Formula, Case, Method, Remark, "Formation energy of the added H (relative to H2 at 0 K, uncorrected) [eV]"
orthorhombic (Pca2_1) Hf0.5Zr0.5O2(001) ferroelectric capacitor with W(110) electrodes at zero bias, "8 cation planes, ordered alloy, strained bcc tungsten electrodes, atomically sharp interfaces, single domain, cubic-fluorite-referenced polarization pointing from the bottom to the top electrode, one additional H atom between cation planes 4 and 5 from the bottom, areal density one per 79 Å², net charge zero", LDA on r2SCAN+rVV10 geometries, not checked against measurements, 0.68